According to r²SCAN, an In atom (bonded to 5 O; to 6 O without the defect; 2.22 Å from the defect) at an O vacancy (charge +2; the missing O was bonded to 2 In and 2 Zn; nearest metals In at 2.1 Å, In at 2.2 Å, Zn at 2.4 Å, Zn at 2.7 Å and Zn at 3.3 Å) in a-InZnO (In:Zn = 1:1) (remark: such values missed their lab check, which had only other elements; a learned potential made the glass) has a C_Q (e²qQ/h) of ¹¹⁵In of 211 MHz and an asymmetry η_Q of the quadrupole coupling tensor of 0.70.
At the r2SCAN+rVV10 level, the ligand transfer F* + AlCl(CH3)2 → CH3* + AlFCl(CH3), which hands CH3 to a top Ga atom (originally bonded to 3 N and 3 F) on GaN(0001) with F:Ga(top) = 3:4 (surface area of 1.40 nm² per cell) (remark: the polar slab has an unscreened field) shows a C-Ga separation at the saddle point (bond formed in the reaction) of 1.99 Å, an Al-F separation at the saddle point (bond formed in the reaction) of 2.80 Å, an aluminum-carbon distance in the transition-state geometry, for the bond that breaks of 2.61 Å and a lower bound on the imaginary frequency of the transition state of 128 cm⁻¹.
According to r2SCAN-D4/SMD//B3LYP-D4, the Si(NH₂)₃-NH₂ + H2O reaction in aqueous solution (Si–N cleavage, silicon nitride cluster model) (neat H₂O, associative path, 6 added explicit H₂O) (remark: this method missed its lab check; the change with temperature is unreliable; ωB97M-V's Si-N barriers are far below those from measured etch rates) has a log10(k_Eyring/s⁻¹) per bond at 80 °C in pure water of 3.1 and a log10(k_Eyring/s⁻¹) per bond at 160 °C in pure water of 3.3.
At the transition-state theory on rev-vdW-DF2//r2SCAN+rVV10 level, the reaction O-H* + O-SnMe(NMe2)2* → (O)2SnMe(NMe2)* + HNMe2 (later ligand exchange; following O-H* + SnMe(NMe2)3 → O-SnMe(NMe2)2* + HNMe2; the grafted Sn is bonded to one O of the surface) on OH-terminated amorphous SiO₂ (4.1 OH nm⁻²) (in-plane supercell area of 1.45 nm²) (remark: r2SCAN+rVV10 missed its lab check on barriers; a higher saddle may lie on the way; one patch of a glass that a learned potential made; the products lie above the transition state) shows a log₁₀(k/s⁻¹) for barrier crossing at 100 °C of 7.2, a log₁₀(k/s⁻¹) for barrier crossing at 200 °C of 8.2, a log₁₀(k/s⁻¹) for barrier crossing at 300 °C of 8.9 and a log₁₀(k/s⁻¹) for barrier crossing at 400 °C of 9.3.
At the r²SCAN level, Ga substituting for Hf at the I2 intrinsic stacking fault on (0001) in Hf (hafnium) [P6₃/mmc] (remark: this method missed its lab check) shows a change in fault energy per 1% of sites, estimated for a dilute random solid solution of -19.5 mJ/m².
According to LAK on r2SCAN geometries, an O vacancy (charge +1; the missing O was bonded to 3 Ga and 1 Zn; nearest metals Ga at 1.7 Å, Ga at 1.9 Å, Ga at 2.3 Å, Zn at 2.4 Å and Ga at 3.1 Å) in a-GaZnO (Ga:Zn = 1:2) (remark: not checked against measurements; a learned potential made the glass; this form is never the stable one in HSE06) has an overall ESR hyperfine broadening from In, Ga and H nuclei (standard deviation σ) of 35.3 mT, an rms width of the whole ESR spectrum from In, Ga and H hyperfine coupling with the dominant nucleus omitted of 15.6 mT and an effective fraction of the ~160-atom cell over which the spin is delocalised (participation ratio) of 0.071.
According to r²SCAN, a free-standing 1.25 nm thick (110) film of PtAl2 [Fm-3m] (6 atomic layers) has an optimized spacing between layers 1 and 2, counted from the top surface of 1.991 Å, an optimized spacing between layers 2 and 3, counted from the top surface of 2.083 Å and an optimized spacing between layers 3 and 4, counted from the top surface of 2.089 Å.
At the r2SCAN+rVV10 with HSE06 band edges + a polaron self-interaction correction level, substitutional Li on the Zn site (Li(Zn)) in MgZnSe₂ [P4̄m2] (atomically ordered alloy, growth limit most favourable to defect formation, lithium and zinc chemical potentials of -2.1 and -1.59 eV, respectively, measured from the elements) (remark: not checked against measurements) shows a defect formation energy ΔH_D,q (q = 0, E_F = E_V) of 1.10 eV.
At the HSE06 on r2SCAN geometries level, a Zn atom (bonded to 4 O at 1.91 to 2.05 Å) in amorphous Ga-Zn oxide (Ga:Zn = 2:1) (defect-free, quenched sample 4) (remark: such values missed their lab check; a learned potential made the glass; the sign means little, as η is near 1) shows a C_Q (e²qQ/h) of ⁶⁷Zn of -16.7 MHz.
At the HSE06 on r2SCAN geometries level, an In atom (with a share of the trapped electrons; neighbours O at 2.06, 2.14 and 2.15 Å; nearest metal In at 2.84 Å; 1.44 Å from the defect) at an O vacancy (charge 0; the missing O was bonded to 3 In; nearest metals In at 1.4 Å, In at 2.1 Å, In at 2.2 Å, Ga at 3.1 Å and Zn at 3.3 Å) in amorphous phase of In-Ga-Zn-O with 2:3:1 cation stoichiometry (remark: such values missed their lab check, which had only other elements; a learned potential made the glass) shows a C_Q (e²qQ/h) of ¹¹⁵In of -210 MHz and an asymmetry η_Q of the quadrupole coupling tensor of 0.08.
According to harmonic transition-state theory on optB88-vdW//rev-vdW-DF2, the reaction N2H4* → 2 NH2* on Mo(321) precovered with 1.2 C6H6 per nm² (1.67 nm² cell) (remark: the same calculation in rev-vdW-DF2 missed its lab check on clean surfaces' barriers; no saddle was found on the path) has a log10(k_f/s⁻¹) at 200 °C of 12.4, a log10(k_f/s⁻¹) at 300 °C of 12.6, a log10(k_f/s⁻¹) at 400 °C of 12.8 and a log10(k_rev/s⁻¹) at 300 °C, per site at unit coverages of -19.6.
According to RPBE//r2SCAN+rVV10, the ligand transfer O* + BF3 → O-BF2* + F*, which hands F to a top Al atom (originally bonded to 3 O) on clean α-Al₂O₃(0001) surface (surface area of 1.37 nm² per cell) (remark: not checked against measurements) has an E_ads of the reactant prior to reaction (more negative = stronger binding) of -0.84 eV.